Simulation summary

Sc5MgIn3 [P6_3/mcm] by r²SCAN => density 4.81 g cm⁻³, E_compound − E_competing phases -14 meV per atom, energy of cohesion 3.69 eV/atom, electronic density of states at the Fermi level N(EF) 0.49 per eV per atom
ZrTe4 [P2_1/m] by r2SCAN+rVV10 => density 6.15 g cm⁻³, E_compound − E_competing phases 13 meV per atom, energy of cohesion 3.83 eV/atom
Ge3Si [P-4m2] by r²SCAN => density 4.63 g cm⁻³, E_compound − E_competing phases 8 meV per atom, energy of cohesion 4.07 eV/atom
ZnAl5 [P-3m1] by vdW-DF3-opt2 => density 3.44 g cm⁻³, E_compound − E_competing phases 3 meV per atom, electronic density of states at the Fermi level N(EF) 0.35 per eV per atom
LiCa4In3 [R32] by r²SCAN => density 3.76 g cm⁻³, E_compound − E_competing phases -13 meV per atom, energy of cohesion 2.64 eV/atom, electronic density of states at the Fermi level N(EF) 0.18 per eV per atom
LiHfON [P4/mmm] by r²SCAN => density 8.74 g cm⁻³, E_compound − E_competing phases 36 meV per atom, energy of cohesion 6.25 eV/atom
V5Cr [Cmmm] by revTPSS => density 6.66 g cm⁻³, electronic density of states at the Fermi level N(EF) 1.48 per eV per atom
α-Sr3(PO4)2 [R-3m] by r²SCAN => density 4.52 g cm⁻³, E_compound − E_competing phases -48 meV per atom, energy of cohesion 5.84 eV/atom [experiment: density = 4.53 g/cm³ (trigonal)]
Tl2Nb3Se6 [R32] by r²SCAN => density 7.12 g cm⁻³, E_compound − E_competing phases -20 meV per atom, energy of cohesion 4.45 eV/atom, electronic density of states at the Fermi level N(EF) 0.33 per eV per atom
V3GeC [Cmcm] by r²SCAN => density 6.63 g cm⁻³, E_compound − E_competing phases -3 meV per atom, energy of cohesion 5.64 eV/atom, electronic density of states at the Fermi level N(EF) 0.55 per eV per atom
SrScSi4N7 [P6_3mc] by r²SCAN => density 3.94 g cm⁻³, E_compound − E_competing phases -24 meV per atom, energy of cohesion 5.97 eV/atom
Rh3HgPbS2 [R-3m] by r²SCAN => density 9.90 g cm⁻³, E_compound − E_competing phases 29 meV per atom, energy of cohesion 4.03 eV/atom, electronic density of states at the Fermi level N(EF) 0.53 per eV per atom
La3Ir2Zn3 [Cmcm] by r²SCAN => density 9.12 g cm⁻³, E_compound − E_competing phases 25 meV per atom, energy of cohesion 4.39 eV/atom, electronic density of states at the Fermi level N(EF) 0.70 per eV per atom
Ba2Ca(BO3)2 [R-3m] by r²SCAN => density 4.72 g cm⁻³, energy of cohesion 6.33 eV/atom
ZnAl2Te4 [I-4] by r²SCAN => density 4.81 g cm⁻³, E_compound − E_competing phases -15 meV per atom [experiment: density = 4.95 g/cm³ (defect chalcopyrite (uncertain))]
Mg3SeS2 [P-3m1] by r2SCAN+rVV10 => density 3.26 g cm⁻³, E_compound − E_competing phases 12 meV per atom, energy of cohesion 3.99 eV/atom
BaSb [P-62m] by r²SCAN => density 4.92 g cm⁻³, E_compound − E_competing phases -11 meV per atom, energy of cohesion 3.53 eV/atom
Tl3In5Se8 [P422] by r2SCAN+rVV10 => density 6.81 g cm⁻³, E_compound − E_competing phases 25 meV per atom, energy of cohesion 3.26 eV/atom
Ba7Bi3O2 [I4/mmm] by r2SCAN+rVV10 => density 6.44 g cm⁻³, E_compound − E_competing phases 17 meV per atom, energy of cohesion 4.14 eV/atom, electronic density of states at the Fermi level N(EF) 0.38 per eV per atom
AgMgGaTe3 [Cm] by r2SCAN+rVV10 => density 5.17 g cm⁻³, E_compound − E_competing phases 31 meV per atom, energy of cohesion 3.10 eV/atom
RbCaZrF7 [Cmcm] by r²SCAN => density 3.55 g cm⁻³, E_compound − E_competing phases -1 meV per atom, energy of cohesion 5.43 eV/atom
SrCu2As2 [I4/mmm] by r2SCAN+rVV10 => density 6.47 g cm⁻³, E_compound − E_competing phases 14 meV per atom, energy of cohesion 3.87 eV/atom, electronic density of states at the Fermi level N(EF) 0.35 per eV per atom
Bi2O3 [P-42_1c] by r2SCAN+rVV10 => density 9.20 g cm⁻³, E_compound − E_competing phases 15 meV per atom, energy of cohesion 4.03 eV/atom [experiment: density = 9.14 g/cm³ (β, tetragonal); Bi2O3 (P21/c): cohesive energy = 3.61 eV per atom (heats of formation)]
NaSc2S3 [P-3m1] by r²SCAN => density 3.02 g cm⁻³, E_compound − E_competing phases 2 meV per atom, energy of cohesion 5.04 eV/atom, electronic density of states at the Fermi level N(EF) 0.27 per eV per atom